Simulation summary

r²SCAN+rVV10 run on silicon dangling bond back-bonded to three oxygen atoms near the interface of SiO₂ with Si(001), 3.1 Å into the amorphous SiO2 from interface 1, total charge 0, reaction: Si• + HF → Si-F + H (remark: one path at one site in one model; not checked against measurements) finished: forward energy barrier = 0.86 eV
hybrid DFT (HSE06) run on O vacancy near the SiO₂/polar-GaN interfaces, 1.1 Å into the amorphous SiO2 from interface 2, the N face, (000-1), of GaN against SiO2, total charge +1, reaction: Si-H-Si → Si-Si + H on a nearby anion (remark: one path at one site in one model; not checked against measurements) finished: forward energy barrier = 1.90 eV, activation energy of the reverse reaction = 2.20 eV, reaction energy ΔEr (EFS − EIS) = -0.30 eV